Calculated properties

Compound, Symmetry, Functional, Remark, Result
tetragonal ScV2Pt9, P4/mmm, r²SCAN, -, minimum vanadium–platinum bond distance d_min 2.74 Å; first-neighbor distance r(Pt–Pt) 2.75 Å; minimum scandium–platinum bond distance d_min 2.77 Å
rhombohedral Hg3HfO2F6, R-3m, r2SCAN+rVV10, -, computed band gap Eg 1.1 eV
monoclinic NaLa2IrO6, P2_1/c, r²SCAN, -, elastic stiffness C11 170 GPa; elastic stiffness C12 95.5 GPa; elastic stiffness C13 79.4 GPa; elastic stiffness C22 151 GPa; elastic stiffness C23 76.3 GPa; elastic stiffness C33 210 GPa
monoclinic YMg9Zn3, C2/m, r²SCAN, -, R at λ = 450 nm 76 %; R at λ = 550 nm 77 %; R at λ = 633 nm 77 %; R at λ = 650 nm 77 %
Ba2(TeO2)(TeO3), Pm, r2SCAN shifted to the HSE06 gap, -, static refractive index n(0) 2.00; electronic part of the relative permittivity (εel) 4.00; RI at 589 nm 2.08; birefringence Δn at long wavelengths 0.098; Δn at 589 nm 0.121; direct absorption edge (α = 1 μm⁻¹) 2.68 eV
tetragonal Sc4SnGe2, I-42d, r²SCAN, -, 3d orbital population per Sc atom (occupied states) 1.8; centre of gravity of the occupied Sc 3d states with respect to the Fermi energy -1.94 eV; 5s orbital population per Sn atom (occupied states) 1.4; centre of gravity of the occupied Sn 5s states with respect to the Fermi energy -7.73 eV; 5p orbital population per Sn atom (occupied states) 3.3; centre of gravity of the occupied Sn 5p states with respect to the Fermi energy -2.31 eV
monoclinic Li2CoSnO4, C2, r2SCAN+U, -, 3d orbital population per Co atom (occupied states) 7.2; VBM-referenced center of mass of the occupied Co 3d partial DOS -2.48 eV; 5s orbital population per Sn atom (occupied states) 0.6; VBM-referenced center of mass of the occupied Sn 5s partial DOS -7.27 eV; 5p orbital population per Sn atom (occupied states) 0.9; VBM-referenced center of mass of the occupied Sn 5p partial DOS -5.04 eV
rhombohedral Zr4C2Bi, R-3m, r²SCAN, -, electric field gradient Vzz at C 0.12 ×10²¹ V/m²; carbon electric field gradient (EFG) asymmetry parameter 0.00; electric field gradient Vzz at Bi -58.3 ×10²¹ V/m²; bismuth electric field gradient (EFG) asymmetry parameter 0.00; Bi quadrupolar coupling magnitude 595 MHz; highest zero-field quadrupole resonance frequency of the Bi nuclei 99.2 MHz
monoclinic Mo2Cr3B4, P2_1/c, r²SCAN, -, elastic stiffness C44 191 GPa; elastic stiffness C55 186 GPa; elastic stiffness C66 241 GPa; elastic stiffness C15 -14.0 GPa; elastic stiffness C25 7.7 GPa; elastic stiffness C35 -54.8 GPa
orthorhombic ZrTi2Rh, Immm, r²SCAN, -, bare conduction-electron plasma energy Ep 3.76 eV; lowest bare plasma energy over all polarisations 2.59 eV; lowest-energy plasmon 9.75 eV; plasmonic quality factor −ε1/ε2 at 633 nm 0.22; opaque-surface solar absorptance α_sol 39 %; T_lum (film thickness 10 nm) 21 %
L12 Mn3Ge, -, r²SCAN, -, 3d orbital population per Mn atom (occupied states) 5.7; centre of gravity of the occupied Mn 3d states with respect to the Fermi energy -2.69 eV; 4s orbital population per Ge atom (occupied states) 1.5; centre of gravity of the occupied Ge 4s states with respect to the Fermi energy -9.57 eV; 4p orbital population per Ge atom (occupied states) 3.4; centre of gravity of the occupied Ge 4p states with respect to the Fermi energy -3.97 eV
monoclinic CsCaTaS4, P2_1/m, r2SCAN+rVV10, -, valence-band separation Ev1 − Ev2 0.06 eV
Cs2SnOS2, C2/m, r2SCAN+rVV10, -, E_hull 80 meV atom⁻¹; cohesive energy Ec 3.71 eV atom⁻¹; mass density 3.93 g/cm^3; formation energy with SOC -1.373 eV atom⁻¹
orthorhombic Y3Al4, Cmcm, r²SCAN, -, average atomic basin volume of yttrium from Bader analysis 18.4 Å3; average atomic basin volume of aluminum from Bader analysis 27.4 Å3
La5SbSe4, I4/mmm, r2SCAN+rVV10, -, real part of the dielectric constant at a wavelength of 633 nm 1.9; imaginary part of the dielectric constant at a wavelength of 633 nm 3.7
monoclinic AcBeBrF4, C2/m, r²SCAN, -, electric field gradient Vzz at Br 7.09 ×10²¹ V/m²; bromine electric field gradient (EFG) asymmetry parameter 0.45; Br quadrupolar coupling magnitude 52.9 MHz; highest zero-field quadrupole resonance frequency of the Br nuclei 27.3 MHz
C14H6N4O7, P21, r2SCAN+rVV10, -, volume per atom 11 Å^3/atom
Li4GaIrO6, C2, HSE, -, computed band gap Eg 1.4 eV
triclinic La3IrGa, P-1, r²SCAN, -, elastic stiffness C45 -2.3 GPa; elastic stiffness C46 -0.8 GPa; elastic stiffness C56 -3.8 GPa
ErAu2, I4/mmm, r²SCAN, -, 5d orbital population per Er atom (occupied states) 2.3; centre of gravity of the occupied Er 5d states with respect to the Fermi energy -3.16 eV; 5d orbital population per Au atom (occupied states) 9.6; centre of gravity of the occupied Au 5d states with respect to the Fermi energy -4.93 eV
rhombohedral Mn4Co8Al3Ge, R-3m, r²SCAN, "metallic, and in good metals electrons carry most of the heat", Pugh's ratio B/G 1.71; longitudinal speed of sound 6.81 km s⁻¹; transverse acoustic velocity 3.90 km s⁻¹; average elastic wave velocity vm 4.34 km s⁻¹; Debye temperature θD 574 K; minimum lattice thermal conductivity 1.6 W m⁻¹ K⁻¹
triclinic CuW2Cl10, P-1, r2SCAN+U+rVV10, -, average atomic basin volume of copper from Bader analysis 10.6 Å3; average atomic basin volume of tungsten from Bader analysis 12.9 Å3; average atomic basin volume of chlorine from Bader analysis 27.8 Å3
Bi2NbO5F, Pca21, r²SCAN, -, average atomic basin volume of bismuth from Bader analysis 18.1 Å3; average atomic basin volume of niobium from Bader analysis 9.1 Å3; average atomic basin volume of oxygen from Bader analysis 13.1 Å3; average atomic basin volume of fluorine from Bader analysis 11.8 Å3
trigonal Rb3CaV2F9, P-3m1, r2SCAN+U, -, me* 0.50 m_e